DFT results

When Fe4/Ir(111) (most stable 3D or vertical isomer) is calculated with r2SCAN+rVV10, the smallest Fe-Fe separation within the cluster is 2.35 angstrom, the shortest adsorbate–Ir(surface) distance is 2.48 angstrom, the Bader net charge on the supported cluster (positive = electron-deficient) is 1.54 e, the total Hirshfeld spin moment of the cluster is 13.3 Bohr magnetons and the E_adh, frozen free-cluster reference (positive = bound) is 9.90 eV.

When Inᵢ diffusion in hexagonal NbN in P6̄m2, hexagonal is calculated with r²SCAN, the Bader atomic charge of indium in the transition-state configuration is 0.76 e, the In magnetic moment at the saddle point is 0 Bohr magnetons, the relaxation volume ΔV_rel at the transition state is 29.8 Å³, the minimum In-N distance at the transition state is 1.95 angstrom and the minimum In-Nb distance at the transition state is 2.34 angstrom.

We ran B3LYP-D4/C-PCM on the third intermediate in the aqueous cleavage of the Si-O bond of Si(OH)2F-OH by water (helped by H3PO4) (3 further explicit waters, etchant at 1 mol/L, associative path; at this point: adduct) and found that its Si(central)–O(leaving) bond length is 1.848 angstrom.

We ran r²SCAN on Cl diffusion along the coincidence interface of Cu(111) with C-terminated 3C-SiC(-1-1-1) (periodic interface cell with 13:9 surface cells, 13.9° between the lattices, SiC strain -1.4% × -1.4%) (remark: this method missed its lab check; an idealized interface) and found that its activation energy for diffusion along [1̄01] (including any defect formation energy) is 1.75 eV, its activation energy for diffusion along [12̄1] (including any defect formation energy) is 1.75 eV, its minimum activation energy over directions, referenced to bulk diffusion is 0.31 eV and its Q_gb,min − Q_bulk + E_seg is -0.66 eV.

When the gas-phase protolysis WCl4F + HF → WCl3F2 + HCl is calculated with ωB97X-D3(BJ), the W–Cl bond distance (reacting bond, first reactant) is 2.23 angstrom, the Mayer bond index for the W-Cl bond that reacts in the first reactant is 1.25, the W Hirshfeld charge (first reactant) is 0.61 e, the length of the reacting H–F bond in the second reactant is 0.93 angstrom and the MBO of the reacting H–F bond in reactant 2 is 0.97.

We ran r²SCAN on an O atom (bonded to 4 In; 2.97 Å from the defect) at an O vacancy holding one H (charge +1; as H on metal; the missing O was bonded to 2 In and 2 Zn; nearest metals Zn at 1.9 Å, Zn at 2.0 Å, In at 2.2 Å, In at 2.4 Å and Ga at 3.3 Å) in amorphous 5:1:3 indium-gallium-zinc oxide (remark: such values missed their lab check; a learned potential made the glass) and found that its NQCC C_Q for ¹⁷O is 2.73 MHz and its EFG asymmetry parameter η is 0.59.

We ran HSE06 on S migration by the interstitial mechanism in wurtzite ZnO in P63mc (path: the lowest for long-range travel, charge 0) (remark: a rival form or path lies close; not checked against measurements) and found that its migration volume ΔV_m = ∂E_m/∂P is -0.2 Å³, its ∂E_m/∂ε_biax in the (001) plane, tensile strain positive is -23 meV/%, its minimum strain derivative of the migration barrier over orientations, uniaxial stress along [100] (tensile strain positive) is -29 meV/% and its largest (most positive) strain coefficient of the migration energy among orientations, under uniaxial tension along [100] is 39 meV/%.

When the fragmentation of adsorbed CHCHCHCH into CHCHCH and CH adspecies on Al-terminated Ni₂Al₃(101̄1) is calculated with r2SCAN+rVV10//rev-vdW-DF2 (remark: not checked against measurements), the energy of reaction with all species adsorbed separately is -1.69 eV.

When oxygen-site sulfur adjacent to an interstitial fluorine atom in monoclinic HfO₂ (charge 0, spin 1/2, on the O site with 3 Hf at a mean 2.08 Å, about C1 symmetry, nucleus: Hf with 6 O at 2.12 to 2.31 Å, 1 F at 2.24 Å and 1 S at 2.45 Å, 2.45 Å from the atom with the most spin) is calculated with DD-PBE0 on HSE06 geometries (remark: this charge is never the stable one; the isotropic part lacks core polarization), the ¹⁷⁷Hf Fermi contact hyperfine interaction is 16.5 MHz and the ¹⁷⁷Hf anisotropic hyperfine parameter b (A∥ = a + 2b) is 2.36 MHz.

We ran GGA-PBEsol on Co/Ag(2 ML)/Pt(111) (single adatom, pseudomorphic film) (remark: not checked against measurements; the added element's arrangement is assumed) and found that its minimum activation energy for surface diffusion by hopping is 0.056 eV.

We ran rev-vdW-DF2 on the reaction chd* → cyclo[CH₂CHCHCHCHCH]* + H* on Mo(110) precovered with 1.7 C₆H₆ per nm² (1.75 nm² cell, chd: 1,3-cyclohexadiene) and found that its breaking C-H bond distance at the TS is 1.48 angstrom, its magnitude of the imaginary vibrational wavenumber at the saddle point, slab kept rigid is 799 1/cm, its Q_ads^TS (Bader, net) is -1.13 e and its ZPE correction to E_a,fwd is -0.09 eV.

When an O vacancy with added H near the interface of Al-doped HfO2/SiO2 on Si(001) (0.5 Å into the amorphous SiO2 from interface 2, the first interface of SiO2 with HfO2) is calculated with r²SCAN (remark: one site in one model; this method missed its lab check), the r(Si-H) at charge +1 is 1.468 angstrom, the ν̃_harm(Si-H), charge state +1 is 2299 1/cm, the Si-H stretch wavenumber with anharmonic correction, charge +1 is 2236 1/cm, the harmonic ν̃(Si–D) for defect charge +1 is 1654 1/cm and the anharmonic stretch wavenumber of the Si-D bond, charge +1 is 1621 1/cm.

We ran r²SCAN on Nb on Sn's site next to a vacancy of Sn in rutile SnO2 in P42/mnm (in its lowest form at each charge) (remark: the supercell may bias an open shell's anisotropy; not checked against measurements) and found that its linear strain dependence of the formation energy under in-plane biaxial tension on (001), defect charge -2, Fermi level pinned at the valence band edge is -170 meV/%, its minimum ∂E_form/∂ε over orientations, uniaxial tension along [100] with lateral relaxation, charge state -2, Fermi level at E_v is -44 meV/% and its upper limit over orientations of the formation energy vs. tensile strain slope, uniaxial stress along [100], charge -2, Fermi energy at the valence band edge is -24 meV/%.

We ran RPBE-D3//r2SCAN+rVV10 on adsorbed BF₃ on clean GaN(101̄0) (molecular adsorption, coverage 1.01 nm⁻²) (remark: not checked against measurements; partly dissociated, with a bond stretched by over 18%) and found that its binding energy to the surface (negative if bound) is -1.66 eV.

When a shorted metal-ferroelectric-metal structure of Pca2_1 HfO₂(111) with Ru(0001) as top and bottom electrodes (6 cation planes thick, hcp Ru strained to fit the film, abrupt single-domain model, polarization counted from cubic fluorite, with 1/2 O added for each outermost cation at its top interface, polarized toward the top interface) is calculated with r2SCAN+rVV10 (remark: not checked against measurements; includes any change in the interface's reconstruction), the energy relative to the stoichiometric interface (O₂ reference at 0 K, uncorrected) is -3.37 eV per O added.

When the Ru_Al-N_i pair in cubic Al in Fm3̄m, cubic (supercell size: 108 sites) is calculated with PBEsol on rescaled r2SCAN geometries (remark: not checked against measurements; may not be converged with the k-mesh), the binding energy (most stable structure identified, positive for attraction and negative for repulsion) is 0.030 eV.

When adsorbed CH₂OH on chd-precovered (1.9 nm⁻²) Ru(0001) (1.59 nm² cell, chd: 1,3-cyclohexadiene) is calculated with r2SCAN+rVV10//rev-vdW-DF2 (remark: the same calculation in rev-vdW-DF2 missed its lab check on clean surfaces; the clean surface's cell may differ in width), the adsorption energy penalty vs. the clean surface (positive = weaker binding) is 0.19 eV.

When gallium-site rhenium in GaP (most stable geometry for each charge state) is calculated with r²SCAN (remark: not checked against measurements), the algebraically smallest eigenvalue of P_ij, the elastic dipole tensor, in the -1 charge state with E_F at the valence-band edge (positive if the crystal expands) is -2.2 eV, the intermediate principal component of the defect elastic dipole in charge state -1, Fermi energy at the valence-band maximum, positive for a defect that expands the host is -2.2 eV and the maximum eigenvalue of the elastic dipole tensor P_ij for q = -1 and E_F = E_VBM (positive = expansive) is 1.4 eV.

When a single Cl adatom on W(211) is calculated with transition-state theory on PBEsol (remark: the same calculation in r2SCAN+rVV10 missed its lab check on barriers), the Γ_hop per path in the easiest direction at 25 °C is 21000 s⁻¹, the Γ_hop per path in the easiest direction at 100 °C is 1e+06 s⁻¹, the Γ_hop per path in the easiest direction at 250 °C is 8.5e+07 s⁻¹ and the Γ_hop per path in the easiest direction at 400 °C is 9.9e+08 s⁻¹.

We ran r²SCAN on a Ga atom (bonded to 4 O; 2.61 Å from the defect) at interstitial H (charge +1; as a hydroxyl; nearest metals Ga at 2.5 Å, In at 2.6 Å, Ga at 2.6 Å, Ga at 2.7 Å and In at 2.8 Å) in amorphous In-Ga oxide (In:Ga = 1:1) (remark: such values missed their lab check; a learned potential made the glass; includes a lasting rearrangement of the glass) and found that its ⁷¹Ga C_Q is 7.4 MHz and its EFG asymmetry parameter η is 0.73.

When Ir on Zr's site in monoclinic ZrO2 in P21/c (net spin 3 μB at charge +2 and 2 μB at charge +1) is calculated with r²SCAN (remark: the spin is unsure; the host also self-traps holes; such energies were too low in their lab check), the vertical photoionisation energy for hole release from charge state +2 is 1.38 eV.

When a primary Se recoil in WSe₂ (2H phase, CN = 3 (W), 150-atom supercell, T = 0 K, r2SCAN+rVV10 lattice parameters, v₀ ∥ [-0.11 -0.89 1 -0.55], 104° from a bond axis, miss distance 1.2 Å to the Se atom 4.9 Å ahead) is calculated with r2SCAN molecular dynamics, the max. KE of any other atom (E_PKA = 6.91 eV) is 2.0 eV, the max. KE of any other atom (E_PKA = 8.29 eV) is 2.8 eV, the max. KE of any other atom (E_PKA = 9.95 eV) is 2.7 eV and the max. KE of any other atom (E_PKA = 10.9 eV) is 2.5 eV.

When S bound to the Ti vacancy in tetragonal Al₃Ti in I4/mmm, tetragonal (S coordinated by 3 Ti and 9 Al, one Al displaced from its site onto the Ti sublattice, vacancy formation energy included, S from H₂S with H₂ as by-product, removed Ti referenced to elemental Ti) is calculated with r2SCAN+rVV10 on rescaled r2SCAN geometries (remark: not checked against measurements), the solution energy without ZPE correction is 2.15 eV and the energy of dissolution (r2SCAN ZPVE included) is 2.05 eV.

When the 48 Zn atoms in a-In-Zn-O (cation ratio In:Zn = 1:2) (quenched structure 7, no defects) is calculated with r²SCAN (remark: not checked against measurements; a learned potential made the glass), the std dev of initial-state ΔBE(Zn 1s) over atomic sites is 0.24 eV, the minimum initial-state ΔBE(Zn 1s) referenced to the average BE is -0.50 eV and the highest Zn 1s binding energy shift from the atoms' average in the initial-state approximation is 0.77 eV.

When arsenic on the gallium site adjacent to gallium-site tin in GaAs (charge 0, spin 1/2, about Cs symmetry, nucleus: As with 3 Ga at 2.44 to 2.45 Å and 1 As at 2.51 Å, 2.51 Å from the atom with the most spin) is calculated with DD-PBE0 on HSE06 geometries (remark: the isotropic part lacks core polarization), the A_iso(⁷⁵As) is 77.2 MHz and the axial hyperfine interaction parameter b for ⁷⁵As (where A∥ = a + 2b) is 28.5 MHz.

We ran PBE0-D3(BJ)//ωB97X-D3(BJ) on the reactant complex of the gas-phase protolysis WCl5 + CH3C(O)OH → W(CH3C(O)O)Cl4 + HCl (doublet) (remark: not checked against measurements; strong spin-orbit coupling is left out) and found that its enthalpy change from the free reactants at 298 K is -93.1 kJ mol⁻¹.

When ZnTe (F-43m) with Cu on 3.12% of the Zn sites (5.6×10²⁰ cm⁻³) (periodic array of neutral dopants, at the undoped r2SCAN+rVV10 lattice, no spin-orbit coupling) is calculated with LAK on r2SCAN geometries (remark: not checked against measurements), the position of the L conduction-band minimum relative to E_c before doping is 0.255 eV and the dopant-induced change in the L-valley offset from the conduction band edge is 0.002 eV.

We ran HSE06 on silicon-site carbon in beta-Si₃N₄ (net magnetization 0 μB (q = -2), 1 μB (q = -3)) (remark: one charge is never the lowest (negative U); such values missed their lab check) and found that its Franck–Condon energy E_FC in final charge state -2, from the ground-state geometry of initial charge state -3 is 1.72 eV.

When a Zn atom (bonded to 4 O; 3.57 Å from the defect) at an O vacancy (charge 0; the missing O was bonded to 3 In; nearest metals In at 1.6 Å, In at 2.0 Å, In at 2.1 Å, Zn at 3.6 Å and Zn at 3.6 Å) in a-In-Zn-O (cation ratio In:Zn = 2:1) is calculated with HSE06 on r2SCAN geometries (remark: such values missed their lab check; a learned potential made the glass; the sign means little, as η is near 1), the C_Q(⁶⁷Zn) is -20.6 MHz.

We ran PBEsol on HSE06 geometries on gallium-site lithium adjacent to gallium-site zirconium in β-Ga₂O₃ (charge 0, spin 1/2, on the Ga site with 4 O at a mean 1.84 Å and the Ga site with 6 O at a mean 2.00 Å, about C1 symmetry, nucleus: Ga with 6 O at 1.92 to 2.07 Å, 2.0 Å from the atom with the most spin) and found that its N↑ − N↓ in the atom's Voronoi cell is -0.005 electrons.

When the transition state in the aqueous cleavage of the Si-O bond of Si(CH3)2-O in the ring Si(CH3)2O(SiH2O)3 (a cluster model of a low-k organosilicate) by water (helped by H3PO4) (3 further explicit waters, etchant at 1 mol/L, direct path with no adduct; at this point: Si-O forms, Si-O breaks and 2 H transfers) is calculated with B3LYP-D4/C-PCM, the Si(central)–O(leaving) bond length is 1.944 angstrom, the magnitude of the unstable-mode frequency is 391 1/cm, the forming Si–O bond distance is 1.955 angstrom and the ∠(incoming group···central atom–leaving group) is 174 °.

We ran r2SCAN molecular dynamics on a recoiling Al atom in AlSb in F-43m (bonded to 4 Sb, 144-atom cell at 0 K, kicked along [-1 1 0.2], 43° from pointing at a bonded neighbour, on a line that passes 0.6 Å from the Al atom 4.3 Å ahead) and found that its max. KE of any other atom (E_PKA = 6.91 eV) is 2.1 eV, its max. KE of any other atom (E_PKA = 8.29 eV) is 0.8 eV, its max. KE of any other atom (E_PKA = 9.09 eV) is 0.7 eV and its max. KE of any other atom (E_PKA = 9.95 eV) is 0.8 eV.